{"compound": "Be-doped AlSb (F-43m, 5.4×10²⁰ cm⁻³, 3.12% of Al sites substituted)", "system": "ordered neutral dopants, r2SCAN+rVV10 lattice parameters of the pristine host, spin-orbit coupling neglected", "method": "r2SCAN", "remark": "the same calculation in HSE06 missed its lab check", "m*_opt (holes) [m_e]": 0.418, "unscreened plasma frequency [eV]": 1.33}
{"compound": "a-In–Ga–Zn–O with cation ratio In:Ga:Zn = 2:1:3", "system": "Zn atom (bonded to 4 O; to 5 O without the defect; 2.53 Å from the defect) at an O vacancy holding one H (charge -1; as H on metal; the missing O was bonded to 2 In, 1 Ga and 1 Zn; nearest metals In at 2.0 Å, In at 2.2 Å, Zn at 2.5 Å, Ga at 3.0 Å and Zn at 3.1 Å)", "method": "r2SCAN", "remark": "not checked against measurements; a learned potential made the glass; metals trap two of the electrons, and in HSE06 such forms are almost never as stable as charge +1; without the cell's charged background, about 0.2 eV higher per unit of positive charge; with the core hole its sign may differ", "initial-state ΔBE(Zn 1s) vs. the Zn mean in the defect-free film [eV]": 0.34, "initial-state contribution to the Zn 1s binding energy shift, referenced to the same atom with no defect present [eV]": 0.20}
{"compound": "rutile (titanium(IV) oxide)", "system": "ruthenium substitutional on titanium, total magnetic moment 1 μB for q = -1 and 0 μB for q = -2", "method": "DD-r2SCAN", "remark": "depends on the cell's size", "mass-weighted structural difference ΔQ = (Σ mi ΔR_i²)^½ between charge states -1 and -2 [amu^½ Å]": 1.34, "peak atomic displacement for the -1/-2 charge-state pair [angstrom]": 0.05}
{"compound": "diamond-cubic germanium", "system": "substitutional nitrogen atom complexed with interstitial oxygen, at the measured lattice, charge 0, spin 1/2, about C1 symmetry, nucleus: Ge with 4 Ge at 2.45 Å, 4.03 Å from the atom with the most spin, the lower in isotropic coupling's size of 2 such", "method": "HSE06", "spin-up minus spin-down electron count in the atom's Voronoi cell [electrons]": 0.037, "s-orbital spin population in the atom's PAW sphere [electrons]": 0.004, "p-orbital spin population in the atom's PAW sphere [electrons]": 0.018, "atomic d spin population ρd (PAW sphere) [electrons]": 0.001}
{"compound": "amorphous gallium-zinc oxide (1:2 Ga:Zn)", "system": "O atom (bonded to 3 Ga; 3.33 Å from the defect) at an O vacancy holding one H (charge +1; as H on metal; the missing O was bonded to 1 Ga and 3 Zn; nearest metals Zn at 1.8 Å, Zn at 1.9 Å, Zn at 2.8 Å, Ga at 3.0 Å and Zn at 3.2 Å)", "method": "r2SCAN", "remark": "such values missed their lab check; a learned potential made the glass; includes a lasting rearrangement of the glass", "C_Q(¹⁷O) [MHz]": 5.99, "asymmetry ηQ of the quadrupole coupling tensor": 0.30}
{"compound": "V_O with 2 N substituting for 2 adjacent O, near the amorphous HfO2/amorphous SiO2 interface", "system": "a-HfO2 side of interface 1, d = 1.2 Å", "method": "HSE06", "remark": "one site in one model; shallow levels aren't counted; involves a charge at which two N have bonded as N2 or its anion; the defect moves or rebonds away from this site; a nearby site is lower; a lower state of another sort isn't counted", "stable charge state at the a-HfO2 VBM [e]": 6, "defect charge state with the Fermi level at the conduction band edge of amorphous HfO2 [e]": -2}
{"compound": "V_O–F complex near the a-HfO2/a-Al2O3 interface", "system": "a-Al2O3 side of interface 1, d = 0.9 Å", "method": "r2SCAN", "remark": "one site in one model; a lower structure may be missing; not checked against measurements", "energy to release F to an interstitial site 5.5 Å into amorphous Al2O3, Fermi level at the VBM of amorphous HfO2 [eV]": 2.78, "Eb (positive if bound) vs. interstitial F 5.5 Å into amorphous Al2O3, EF at mid-gap of amorphous HfO2 [eV]": 2.78}
{"compound": "Ru(PhEt)(chd) adsorbed on Ru(10-15) precovered with 11.8 H per nm²", "system": "1.69 nm² cell, PhEt: ethylbenzene, chd: 1,3-cyclohexadiene", "method": "optB88-vdW//rev-vdW-DF2", "remark": "the same calculation in rev-vdW-DF2 missed its lab check on clean surfaces; an adsorbate's ring lies on the surface, and has nearly left its metal; a bond is so stretched that an adsorbate may be little more than its pieces; an adsorbed state may be short-lived", "E_ads − E_ads(clean surface), positive if weaker [eV]": 1.87}
{"compound": "Ge on Si's site near the interface of SiO2 on Si0.5Ge0.5(001) strained to Si", "system": "2.2 Å into the amorphous SiO2 from interface 1, at a site bonded to 4 O, Fermi level at the VBM of Si0.5Ge0.5, against Ge and Si", "method": "HISS", "remark": "one site in one model; not checked against measurements", "formation energy of the 0 charge state [eV]": 3.89}
{"compound": "hydroxylated monoclinic HfO2(001), with 7.6 bridging OH per nm²", "system": "surface Hf atom (bonded to 6 O, and to N of the adsorbate; 0.9 Å below the adsorbate-free surface's top heavy atom) beside the adsorbed product of the step O-H* + O-Hf(C5H5)(NMe2)2* → (O)2Hf(C5H5)(NMe2)* + HNMe2 (earlier: HfCp(NMe2)3 binds at O-H and loses NMe2 as HNMe2), coverage 0.95 per nm²", "method": "r2SCAN+rVV10", "remark": "the product may have lower forms", "minimum bond distance r_min(Hf–O) [angstrom]": 2.00, "maximum Hf–O bond length [angstrom]": 2.41, "surface–adsorbate Hf–N bond length [angstrom]": 2.37}
{"compound": "α-quartz germanium(IV) oxide", "space_group": "P3121", "system": "aluminum substitutional on germanium complexed with a nitrogen substitutional on oxygen, charge +1, C1 symmetry, local vibrational mode: the 2nd highest of 5 found about its light atoms, in a phonon gap", "method": "PBEsol at r2SCAN's lattice", "remark": "its lab check passed, but had no case like this", "vibrational frequency in the harmonic approximation [cm-1]": 686}
{"compound": "monoclinic BiSbTe3", "space_group": "P2/m", "system": "zinc substitutional on bismuth, ordered alloy", "method": "DD-RSH-CAM", "remark": "this method missed its lab check", "maximum stable charge state, q_max [e]": 0.00, "lowest stable charge state [e]": -1}
{"compound": "wurtzite AlN", "space_group": "P63mc", "system": "Ca on Al's site next to interstitial H, net spin 1 μB at charge -1 and 0 μB at charge -2", "method": "r2SCAN", "remark": "one charge is never the lowest (negative U); the pair isn't bound at some charges; from an extrapolated curve; such barriers missed their lab check, and real ones can be far lower", "classical h⁺ capture barrier (CCD curve crossing, q_initial = -2) [eV]": 0.89}
{"compound": "O-covered Ir(111) (0.25 ML, fcc sites, 2×2)", "system": "O atom (bonded to H and C; donating an H bond to O) of intact adsorbed EtCOOH, θ = 0.98 nm⁻²", "method": "r2SCAN ΔSCF on r2SCAN+rVV10 geometries", "remark": "not checked against measurements; at best metastable, as a reacted form is lower", "core-level O 1s binding-energy shift (relative to O bonded to H and C in gaseous EtCOOH, after adding the adsorbate-free surface's work function) [eV]": -1.15, "initial-state part of the O 1s shift (relative to O bonded to H and C in gaseous EtCOOH, after adding the adsorbate-free surface's work function) [eV]": 1.30, "final-state (screening) part of the O 1s shift (relative to O bonded to H and C in gaseous EtCOOH, after adding the adsorbate-free surface's work function) [eV]": -2.45}
{"compound": "HfO2 on SiO2/Si(001)", "system": "Hf atom (bonded to 6 O at 2.02 to 2.31 Å; 2.2 Å from the defect's centre; 1.3 Å into the amorphous HfO2 from the SiO2/HfO2 interface nearest the channel's upper face) at an O vacancy (charge +2; 0.1 Å into the amorphous HfO2 from the SiO2/HfO2 interface nearest the channel's upper face) in a stack", "method": "PBEsol ΔSCF on HSE06 geometries", "remark": "atoms' shifts narrowly missed their lab check; one small model of the interface; includes a wider rearrangement of the stack; atoms move off their sites; a final state kept from drawing electrons into an empty level; the frozen core made Hf's shifts 21% too large in test molecules", "Hf 4f XPS peak shift toward higher binding energy from the average position inside the amorphous HfO2 before the defect is introduced [eV]": 0.29, "Hf 4f core-level shift in the initial-state approximation, relative to the average for atoms inside the amorphous HfO2 in the absence of the defect [eV]": 0.19, "final-state relaxation component of the hafnium 4f photoemission shift from the average line inside the amorphous HfO2 before the defect is introduced [eV]": 0.10}
{"compound": "clean GaAs (110) facet", "system": "reaction Al(CH3)3(g) → Al(CH3)2* + CH3* (dissociative adsorption; Al(CH3)2 goes to the Ga atom and CH3 to the As atom) at two top atoms that face each other across a trough (bare Ga and bare As), 1.35 nm² supercell", "method": "HSE06-D3(BJ)//r2SCAN+rVV10", "remark": "r2SCAN+rVV10 missed its lab check on barriers", "forward reaction barrier from the adsorbed state [eV]": 2.41, "ETS − E(separated reactants) [eV]": 0.99, "reverse activation barrier Ea(rev) [eV]": 1.19}
{"compound": "α-aluminum(III) oxide", "system": "vanadium substitutional on aluminum, charge +1, spin 1/2, about C1 symmetry, nucleus: Al with 6 O at 1.83 to 2.00 Å, 2.83 Å from the atom with the most spin", "method": "r2SCAN on HSE06 geometries", "spin-up minus spin-down electron count in the atom's Voronoi cell [electrons]": 0.003}
{"compound": "single tantalum adatom at a close-packed step of Ni(100)", "method": "transition-state theory on RPBE", "remark": "the same calculation in r2SCAN+rVV10 missed its lab check on barriers; the adatom is metastable, as it's lower once it enters or rearranges the surface", "per-path rate constant for hopping along the foot of the step at 25 °C [s⁻¹]": 7300, "per-path rate constant for hopping along the foot of the step at 100 °C [s⁻¹]": 380000, "per-path rate constant for hopping along the foot of the step at 250 °C [s⁻¹]": 3.4e+07, "per-path rate constant for hopping along the foot of the step at 400 °C [s⁻¹]": 4.1e+08}
{"compound": "antiparallel bilayer of H-WTe2 on PtS2 in AbC BaB stacking", "system": "registry given bottom first, anions in caps, strained to a shared lattice constant a", "method": "rev-vdW-DF2", "remark": "not checked against measurements", "ΔV (top vacuum − bottom vacuum) [mV]": 312.1, "rigid-layer shear mode frequency [cm-1]": 15.2, "interlayer breathing frequency ωLB in the rigid-layer model [cm-1]": 26.1}
{"compound": "added Cr atom in a-SiCN:H (H content 39 at.%)", "system": "ensemble mean over amorphous models, lowest-energy site in each", "method": "HSE06 on r2SCAN geometries", "remark": "not checked against measurements; the glass is a bond-switching model", "(2+/1+) defect level above the top of the valence band [eV]": 1.53, "(1+/0) defect level above the top of the valence band [eV]": 2.05}
{"compound": "reaction CH2* → CH* + H* on Si-terminated IrSi(011) (axes b < a < c) precovered with 7.6 Si per nm²", "system": "supercell area of 1.57 nm²", "method": "rev-vdW-DF2", "breaking C-H bond distance at the TS [angstrom]": 1.77, "modulus of the imaginary harmonic frequency of the transition structure on a rigid slab [cm-1]": 767, "Bader charge on the adsorbate in the transition state (net) [e]": -1.93, "ΔZPE‡ (forward) [eV]": -0.14}
{"compound": "Re-doped In2O3 (Ia-3, 9.5×10²⁰ cm⁻³, 3.12% of In sites substituted)", "system": "ordered neutral dopants, site CN = 6 (O neighbors), undoped-host lattice (r2SCAN), site sym. -3, w/o SOC", "method": "HSE06 on r2SCAN geometries", "remark": "not checked against measurements", "mean energy of the minority-spin Re d level in the conduction band above the valence band edge [eV]": 4.98, "lower edge of the minority-spin Re d resonance in the conduction band relative to the valence band maximum [eV]": 4.80, "top of the minority-spin Re d-derived conduction-band states, measured from the valence band maximum [eV]": 5.29, "degree of filling of the minority-spin rhenium d impurity level lying in the conduction band [%]": 0.0, "Re weight of the minority-spin Re d level in the CB [%]": 47}
{"compound": "Mg3CdTe4", "space_group": "P-43m", "system": "I on Te's site, an ordered alloy", "method": "DD-RSH-CAM", "remark": "a further charge may be stable; this method missed its lab check", "maximum stable charge state, q_max [e]": 1, "lowest stable charge state [e]": -1}
{"compound": "adsorbed CH3OH on Hf/N-terminated HfN(100)", "method": "rev-vdW-DF2", "remark": "this method missed its lab check", "adsorbate binding energy (negative = attractive) [eV]": -0.90, "formation energy E_f with respect to gaseous CH4, H2O and H2 [eV]": 0.28}
{"compound": "V_C close to the interface between nitrided SiO2 and the polar faces of 4H-SiC", "system": "nitrided SiO2/4H-SiC interface 1 (Si face, (0001)), 3.8 Å into the 4H-SiC", "method": "HISS", "remark": "one site in one model; shallow levels aren't counted", "stable charge state q at EF = EV (4H-SiC) [e]": 2, "defect charge state with the Fermi level at the conduction band edge of 4H-SiC [e]": -2}
{"compound": "single Ti adatom at an A step (with a square microfacet) of Mg(0001)", "method": "transition-state theory on RPBE with r2SCAN+rVV10's prefactor", "remark": "the same calculation in r2SCAN+rVV10 missed its lab check on barriers; the adatom is metastable, as it's lower once it enters or rearranges the surface; the prefactor is assumed, and may be tenfold off; only a scale, as the barrier is under 3 kT", "exchange-mediated step-descent rate per path, 25 °C [s⁻¹]": 1.9e+12, "exchange-mediated step-descent rate per path, 100 °C [s⁻¹]": 1.9e+12, "exchange-mediated step-descent rate per path, 250 °C [s⁻¹]": 1.9e+12, "exchange-mediated step-descent rate per path, 400 °C [s⁻¹]": 1.9e+12}
{"compound": "bare C54-TiSi2(001)", "system": "C atom (bonded to 3 H, and to Si of the surface) of intact adsorbed CH3, coverage 0.64 per nm²", "method": "r2SCAN on r2SCAN+rVV10 geometries", "remark": "the thin slab distorts; the surface is metastable, as it has a lower form", "Bader effective charge of carbon in the ground state [e]": -0.68, "net Bader charge of the core-ionized carbon atom, core-hole charge included [e]": -1.36, "adsorbate Bader electron gain in the core-hole state (overstates charge transfer)": 0.41}
{"compound": "N dangling bond backed by three Ga, with the N replaced by Se, near the Al2SiO5/GaN(0001) interface", "system": "d = 1.2 Å into GaN, interface 2: N-polar GaN(000-1)/Al2SiO5", "method": "HSE06", "remark": "one site in one model; includes a wider rearrangement of the stack; not checked against measurements", "passivation reaction energy (negative if exothermic) exchanging atoms with trigonal Se and N2 molecules (Fermi level at mid-gap of GaN) [eV]": -1.33}
{"compound": "hydroxylated α-cristobalite SiO2(101) (single silanols, 4.9 OH/nm²)", "system": "band of the symmetric Si-Cl stretch of Cl bonded to Si (one mode per cell) at the reacting site after the step O-SiMe3* + Si2Cl6 → O-Si(SiCl3)Cl2* + SiMe3Cl (earlier: SiMe3(NMe2) binds at O-H and loses NMe2 as HNMe2; SiCl3 = trichlorosilyl), 1.6 nm² surface cell", "method": "rev-vdW-DF2", "remark": "the product may have lower forms", "average bond length for the stretching mode [angstrom]": 2.059}
{"compound": "Sn_2 cluster on monolayer WS2", "system": "most stable structure located, not reacted with the substrate", "method": "HSE06+D3(BJ)//r2SCAN+rVV10", "remark": "the same calculation in r2SCAN+rVV10 missed its lab check", "average adatom–adatom binding energy per atom of the cluster, isolated-adatom reference (positive = attractive) [eV]": 0.85, "reaction energy for cluster(N) → cluster(N−1) + isolated adatom, all adsorbed [eV]": 1.69, "average energy per atom needed to remove all atoms of the cluster from the surface to vacuum as free atoms [eV]": 2.05}
{"compound": "thermal ALD of Mo on Mo(110) from MoCp2Cl2, then AlH3(N(CH3)3)", "system": "doses: 10 Pa for 2 s then 100 Pa for 10 s, with 5 s purges", "method": "a mean-field microkinetic model on r2SCAN+rVV10//rev-vdW-DF2 (worse than guessing on published processes)", "remark": "this model missed its lab check; the precursor already loosens a ligand as it lands; the model has no sink for the precursor's carbon, so any that stays limits growth; the cycles deposit an excess of the co-reactant's metal, with solid AlN favoured; the co-reactant alone keeps depositing its own metal", "net growth per cycle of molybdenum at a deposition temperature of 200 °C [atoms/nm²]": 0.00, "net growth per cycle of molybdenum at a deposition temperature of 300 °C [atoms/nm²]": 0.00, "net growth per cycle of molybdenum at a deposition temperature of 400 °C [atoms/nm²]": 0.00}
{"compound": "monolayer MoS2 capped with amorphous HfO2", "system": "O atom (bonded to 3 Hf at 2.02 to 2.13 Å; 1.8 Å from the defect's centre; 3.3 Å into the amorphous HfO2 from the interface) at an O vacancy (charge +2; 4.2 Å into the amorphous HfO2 from the interface) in a stack", "method": "r2SCAN ΔSCF on HSE06+D3(BJ) geometries", "remark": "atoms' shifts narrowly missed their lab check; one small model of the interface", "change in the same atom's O 1s binding energy on introducing the defect [eV]": 1.10}